{"formula": "TaVW2", "sg": "P2/m, #10", "xc": "SevenNet-0 (machine-learned potential)", "remark": "without LO-TO splitting", "highest-frequency Γ mode without LO–TO splitting [cm-1]": 202}
{"formula": "ZnY2F8", "sg": "C2/m, #12", "xc": "HSE", "remark": "without LO-TO splitting", "highest-frequency Γ mode without LO–TO splitting [cm-1]": 574}
{"formula": "Pb6S2SeTe3", "sg": "C2/m, #12", "xc": "PET-MAD-S 1.6 (machine-learned potential)", "remark": "without LO-TO splitting", "highest-frequency Γ mode without LO–TO splitting [cm-1]": 157}
{"formula": "B4AlP3As2", "sg": "R3m, #160", "xc": "GGA-PBEsol", "remark": "without LO-TO splitting", "highest-frequency Γ mode without LO–TO splitting [cm-1]": 758}
{"formula": "PtRh2Cu", "sg": "Cmmm, #65", "xc": "r²SCAN", "remark": "without LO-TO splitting", "highest-frequency Γ mode without LO–TO splitting [cm-1]": 248}
{"formula": "LaAuSe2", "sg": "C2/m, #12", "case": "-3% biaxial strain in the (001) plane, other dimensions held", "xc": "r²SCAN", "remark": "without LO-TO splitting", "highest-frequency Γ mode without LO–TO splitting [cm-1]": 251}
{"formula": "TiSiC2", "sg": "P3m1, #156", "case": "at 12 GPa", "xc": "GGA-PBEsol", "remark": "without LO-TO splitting", "highest-frequency Γ mode without LO–TO splitting [cm-1]": 795}
{"formula": "Sc3W2Se", "sg": "Immm, #71", "xc": "GGA-PBEsol", "remark": "without LO-TO splitting", "highest-frequency Γ mode without LO–TO splitting [cm-1]": 390}
{"formula": "Hg4Zn3Se2Te5", "sg": "R3m", "case": "+0.8% biaxial strain in the (11-20) plane", "xc": "r²SCAN", "remark": "without LO-TO splitting", "highest-frequency Γ mode without LO–TO splitting [cm-1]": 210}
{"formula": "Ti2Te", "sg": "P63/mmc", "xc": "PET-OMAD-S (machine-learned potential)", "remark": "without LO-TO splitting", "highest-frequency Γ mode without LO–TO splitting [cm-1]": 328}
{"formula": "HfFeNiSi2", "sg": "I-4m2, #119", "case": "-2.4% uniaxial strain along [001], other dimensions held", "xc": "r²SCAN", "remark": "without LO-TO splitting", "highest-frequency Γ mode without LO–TO splitting [cm-1]": 567}
{"formula": "NbW5", "sg": "P-3m1", "xc": "HSE", "remark": "without LO-TO splitting", "highest-frequency Γ mode without LO–TO splitting [cm-1]": 267}
{"formula": "KCsO", "sg": "P4/nmm, #129", "xc": "HSE", "remark": "without LO-TO splitting", "highest-frequency Γ mode without LO–TO splitting [cm-1]": 349}
{"formula": "MgAgInAl", "sg": "Cm, #8", "xc": "GGA-PBEsol", "remark": "without LO-TO splitting", "highest-frequency Γ mode without LO–TO splitting [cm-1]": 258}
{"formula": "ScZrSi4", "sg": "F-43m", "xc": "HSE", "remark": "without LO-TO splitting", "highest-frequency Γ mode without LO–TO splitting [cm-1]": 393}
{"formula": "ordered Sr0.5Ca0.5Cu", "sg": "Fm-3m, #225", "xc": "PET-MAD-S 1.6 (machine-learned potential)", "remark": "without LO-TO splitting", "highest-frequency Γ mode without LO–TO splitting [cm-1]": 175}
{"formula": "MnNiCu2", "sg": "I4/mmm, #139", "xc": "SevenNet-0 (machine-learned potential)", "remark": "without LO-TO splitting", "highest-frequency Γ mode without LO–TO splitting [cm-1]": 218}
{"formula": "Mg2SiSe4", "sg": "I-42m, #121", "xc": "HSE", "remark": "without LO-TO splitting", "highest-frequency Γ mode without LO–TO splitting [cm-1]": 443}
{"formula": "La3P2Te", "sg": "Immm, #71", "xc": "r²SCAN", "remark": "without LO-TO splitting", "highest-frequency Γ mode without LO–TO splitting [cm-1]": 252}
{"formula": "BaHOBr", "sg": "P63mc", "case": "on the lattice of SrHOBr", "xc": "r²SCAN", "remark": "without LO-TO splitting", "highest-frequency Γ mode without LO–TO splitting [cm-1]": 3773}
{"formula": "W2MoRu", "sg": "Fm-3m, #225", "case": "on the lattice of Nb2MoRu", "xc": "vdW-DF-C09", "remark": "without LO-TO splitting", "highest-frequency Γ mode without LO–TO splitting [cm-1]": 205}
{"formula": "CdSnSiO5", "sg": "C2/c", "case": "at 16 GPa", "xc": "HSE", "remark": "without LO-TO splitting", "highest-frequency Γ mode without LO–TO splitting [cm-1]": 1037}
{"formula": "Mn5Si", "sg": "Cmmm, #65", "case": "at 2 GPa", "xc": "PET-OMat-S (machine-learned potential)", "remark": "without LO-TO splitting", "highest-frequency Γ mode without LO–TO splitting [cm-1]": 375}
{"formula": "magnesium hexafluorostannate", "sg": "Fm-3m, #225", "xc": "r²SCAN", "remark": "without LO-TO splitting", "highest-frequency Γ mode without LO–TO splitting [cm-1]": 661}
{"formula": "BaSrMgWO6", "sg": "F-43m", "case": "at 5 GPa", "xc": "GGA-PBEsol", "remark": "without LO-TO splitting", "highest-frequency Γ mode without LO–TO splitting [cm-1]": 861}
{"formula": "LiK2BiCl6", "sg": "R3", "xc": "r²SCAN", "remark": "without LO-TO splitting", "highest-frequency Γ mode without LO–TO splitting [cm-1]": 269}
{"formula": "HfGeO4", "sg": "I41/a", "case": "+2.4% uniaxial strain along [100]", "xc": "GGA-PBEsol", "remark": "without LO-TO splitting", "highest-frequency Γ mode without LO–TO splitting [cm-1]": 760}
{"formula": "ordered Ga0.5Al0.25In0.25As0.75Sb0.25", "sg": "Cm, #8", "case": "+1% biaxial strain in the (100) plane", "xc": "GGA-PBEsol", "remark": "without LO-TO splitting", "highest-frequency Γ mode without LO–TO splitting [cm-1]": 341}
{"formula": "Hf4AuZn", "sg": "Cmmm, #65", "xc": "GAM", "remark": "without LO-TO splitting", "highest-frequency Γ mode without LO–TO splitting [cm-1]": 173}
{"formula": "ZrTiSi", "sg": "I4/mmm", "case": "+2.4% biaxial strain in the (001) plane", "xc": "GGA-PBEsol", "remark": "without LO-TO splitting", "highest-frequency Γ mode without LO–TO splitting [cm-1]": 340}
{"formula": "SrO4Cl2", "sg": "Ccce, #68", "xc": "vdW-DF-cx", "remark": "doubtful: it relaxed to a cell whose proportions differ from the given one's by over 8%; without LO-TO splitting", "highest-frequency Γ mode without LO–TO splitting [cm-1]": 776}
{"formula": "Sr3MgIn2", "sg": "P4/mmm, #123", "xc": "GGA-PBEsol", "remark": "without LO-TO splitting", "highest-frequency Γ mode without LO–TO splitting [cm-1]": 159}